At the r2SCAN+rVV10 level, a C atom (in C14H17Ru; bonded to 3 H and C) of the adsorbed product of the step Ru(EtCp)2 → C14H17Ru* + H* (Ru(EtCp)2 dissociates at a C-H bond of an ethyl's CH3) on clean Ru(0001) surface (coverage 0.99 per nm²) (remark: the product may have lower forms) shows a bond length d(C-H) of 1.09 angstrom, a length of the C–C bond of 1.52 angstrom and a vertical distance above the highest heavy atom of the adsorbate-free surface of 5.3 angstrom.